DFT results

Within r2SCAN+rVV10, Ca-site Ir in CaV₂O₅ in P2₁/m (site fraction 1/4) is found to have a total spin moment ms of the cell of 1 Bohr magnetons and a largest atomic spin magnetic moment of 0.780 Bohr magnetons.
Ni-site Co (site 2 of 3) in Ba₆Ni₅O₁₅ in R32 (site fraction 1/5) was studied in DFT (r2SCAN), where its total spin moment ms of the cell equals 3.001 Bohr magnetons and its largest atomic spin magnetic moment equals 1.723 Bohr magnetons.
Within DFT (r2SCAN), Nb-site Cr in NbAs₂ (niobium diarsenide) in C2/m (doped with 16.7% chromium) (remark: doubtful) is found to have a total spin moment ms of the cell of 1.018 Bohr magnetons.
Within DFT (PBEsol), Lu-site Cd in Sr₂LuBiO₆ in C2/m (site fraction 1/4) (remark: doubtful: the moment doesn't fit the electron count, so bands are partly filled on this k-mesh) is found to have a total spin moment ms of the cell of 0.748 Bohr magnetons and a largest atomic spin magnetic moment of 0.069 Bohr magnetons.